Computed values

ScGe (space group #63), (001) top surface, current in that plane and perpendicular to [100], single crystal with fully diffuse surfaces by r²SCAN + a Boltzmann size-effect model (remark: not checked against measurements; its bulk resistivity comes from a calculation that missed its lab check) → film resistivity ρ at t = 5 nm, T = 295 K 94.9 μΩ cm, film resistivity ρ at t = 10 nm, T = 295 K 62.1 μΩ cm, film resistivity ρ at t = 20 nm, T = 295 K 46.1 μΩ cm
B2 RhAl, (001) top surface, current in that plane and perpendicular to [100], single crystal with fully diffuse surfaces by r²SCAN + a Boltzmann size-effect model (remark: not checked against measurements; its bulk resistivity comes from a calculation that missed its lab check) → film resistivity ρ at t = 5 nm, T = 295 K 32.9 μΩ cm, film resistivity ρ at t = 10 nm, T = 295 K 19.4 μΩ cm, film resistivity ρ at t = 20 nm, T = 295 K 12.0 μΩ cm
LuPd2Si2 (space group #139), (100) top surface, current along [010], single crystal with fully diffuse surfaces by r²SCAN + a Boltzmann size-effect model (remark: not checked against measurements; its bulk resistivity comes from a calculation that missed its lab check) → film resistivity ρ at t = 5 nm, T = 295 K 36.6 μΩ cm, film resistivity ρ at t = 10 nm, T = 295 K 29.2 μΩ cm, film resistivity ρ at t = 20 nm, T = 295 K 25.5 μΩ cm
ordered PtCd0.5Zn0.5 (space group #123), (111) top surface, current along [1-10], single crystal with fully diffuse surfaces by r²SCAN + a Boltzmann size-effect model (remark: not checked against measurements; its bulk resistivity comes from a calculation that missed its lab check) → film resistivity ρ at t = 5 nm, T = 295 K 12.7 μΩ cm, film resistivity ρ at t = 10 nm, T = 295 K 8.58 μΩ cm, film resistivity ρ at t = 20 nm, T = 295 K 6.26 μΩ cm
B2 ScAg (space group Pm-3m), (110) top surface, current along [001], single crystal with fully diffuse surfaces by r²SCAN + a Boltzmann size-effect model (remark: not checked against measurements; its bulk resistivity comes from a calculation that missed its lab check) → film resistivity ρ at t = 5 nm, T = 295 K 24.7 μΩ cm, film resistivity ρ at t = 10 nm, T = 295 K 21.9 μΩ cm, film resistivity ρ at t = 20 nm, T = 295 K 20.5 μΩ cm
ScPd (space group #221), (111) top surface, current along [10-1], single crystal with fully diffuse surfaces by r²SCAN + a Boltzmann size-effect model (remark: not checked against measurements; its bulk resistivity comes from a calculation that missed its lab check) → film resistivity ρ at t = 5 nm, T = 295 K 19.9 μΩ cm, film resistivity ρ at t = 10 nm, T = 295 K 14.9 μΩ cm, film resistivity ρ at t = 20 nm, T = 295 K 12.4 μΩ cm
YPd (space group Cmcm), (011) top surface, current in that plane and perpendicular to [100], single crystal with fully diffuse surfaces by r²SCAN + a Boltzmann size-effect model (remark: not checked against measurements; its bulk resistivity comes from a calculation that missed its lab check) → film resistivity ρ at t = 5 nm, T = 295 K 52.8 μΩ cm, film resistivity ρ at t = 10 nm, T = 295 K 38.5 μΩ cm, film resistivity ρ at t = 20 nm, T = 295 K 31.1 μΩ cm
Ru2Si (space group #62), averaged over orientations, single crystal with fully diffuse surfaces by r²SCAN + a Boltzmann size-effect model (remark: not checked against measurements; its bulk resistivity comes from a calculation that missed its lab check) → film resistivity ρ at t = 5 nm, T = 295 K 57.1 μΩ cm, film resistivity ρ at t = 10 nm, T = 295 K 49.9 μΩ cm, film resistivity ρ at t = 20 nm, T = 295 K 46.4 μΩ cm, film resistivity ρ at t = 50 nm, T = 295 K 44.4 μΩ cm
C15 ZrMo2 (space group #227), (110) top surface, current in that plane and perpendicular to [1-10], single crystal with fully diffuse surfaces by r²SCAN + a Boltzmann size-effect model (remark: not checked against measurements; its bulk resistivity comes from a calculation that missed its lab check) → film resistivity ρ at t = 5 nm, T = 295 K 26.3 μΩ cm, film resistivity ρ at t = 10 nm, T = 295 K 19.6 μΩ cm, film resistivity ρ at t = 20 nm, T = 295 K 16.1 μΩ cm
Heusler MgNi2In, averaged over orientations, single crystal with fully diffuse surfaces by PBEsol + a Boltzmann size-effect model (remark: not checked against measurements; its bulk resistivity comes from a calculation that missed its lab check) → film resistivity ρ at t = 5 nm, T = 295 K 13.7 μΩ cm, film resistivity ρ at t = 10 nm, T = 295 K 10.2 μΩ cm, film resistivity ρ at t = 20 nm, T = 295 K 8.18 μΩ cm, film resistivity ρ at t = 50 nm, T = 295 K 6.91 μΩ cm
Heusler Cu2HfAl, averaged over orientations, single crystal with fully diffuse surfaces by r²SCAN with spin–orbit coupling + a Boltzmann size-effect model (remark: not checked against measurements; its bulk resistivity comes from a calculation that missed its lab check) → film resistivity ρ at t = 5 nm, T = 295 K 24.7 μΩ cm, film resistivity ρ at t = 10 nm, T = 295 K 18.8 μΩ cm, film resistivity ρ at t = 20 nm, T = 295 K 15.8 μΩ cm, film resistivity ρ at t = 50 nm, T = 295 K 14.1 μΩ cm
B2 ScRu (space group #221), (111) top surface, current in that plane and perpendicular to [10-1], single crystal with fully diffuse surfaces by r²SCAN + a Boltzmann size-effect model (remark: not checked against measurements; its bulk resistivity comes from a calculation that missed its lab check) → film resistivity ρ at t = 5 nm, T = 295 K 15.8 μΩ cm, film resistivity ρ at t = 10 nm, T = 295 K 11.3 μΩ cm, film resistivity ρ at t = 20 nm, T = 295 K 8.86 μΩ cm
Mg2Cu (space group #70), (011) top surface, current along [100], single crystal with fully diffuse surfaces, with a the shortest axis and c the longest by r²SCAN + a Boltzmann size-effect model (remark: not checked against measurements; its bulk resistivity comes from a calculation that missed its lab check) → film resistivity ρ at t = 5 nm, T = 295 K 13.7 μΩ cm, film resistivity ρ at t = 10 nm, T = 295 K 9.82 μΩ cm, film resistivity ρ at t = 20 nm, T = 295 K 7.62 μΩ cm
S phase (Al2CuMg), (011) top surface, current in that plane and perpendicular to [100], single crystal with fully diffuse surfaces by r²SCAN + a Boltzmann size-effect model (remark: not checked against measurements; its bulk resistivity comes from a calculation that missed its lab check) → film resistivity ρ at t = 5 nm, T = 295 K 23.6 μΩ cm, film resistivity ρ at t = 10 nm, T = 295 K 16.0 μΩ cm, film resistivity ρ at t = 20 nm, T = 295 K 11.7 μΩ cm
rocksalt SnAs (space group #225), averaged over orientations, single crystal with fully diffuse surfaces by r²SCAN + a Boltzmann size-effect model (remark: not checked against measurements; its bulk resistivity comes from a calculation that missed its lab check; the phonons aren't converged) → film resistivity ρ at t = 5 nm, T = 295 K 19.7 μΩ cm, film resistivity ρ at t = 10 nm, T = 295 K 14.5 μΩ cm, film resistivity ρ at t = 20 nm, T = 295 K 11.8 μΩ cm, film resistivity ρ at t = 50 nm, T = 295 K 10.3 μΩ cm
hexagonal close-packed Os, averaged over orientations, single crystal with fully diffuse surfaces by r²SCAN + a Boltzmann size-effect model → film resistivity ρ at t = 5 nm, T = 295 K 13.2 μΩ cm, film resistivity ρ at t = 10 nm, T = 295 K 10.3 μΩ cm, film resistivity ρ at t = 20 nm, T = 295 K 8.83 μΩ cm, film resistivity ρ at t = 50 nm, T = 295 K 7.98 μΩ cm